First-principles data

Compound, Symmetry, Theory, Result
Y2O2S, P63/mmc, DFT (r2SCAN), energy separation between the two highest valence bands 0.00 eV
triclinic HfK4O4, P-1, r2SCAN shifted to the HSE06 gap, energy at which direct absorption first reaches 1 per micrometre 4.95 eV; computed offset of the absorption onset above the band gap 0.59 eV; energy at which direct absorption first reaches 10 per micrometre 5.91 eV; direct absorption coefficient at 589 nm 0.00 per μm; photovoltaic efficiency limit of a 0.5 μm film from direct optical transitions 0.0 %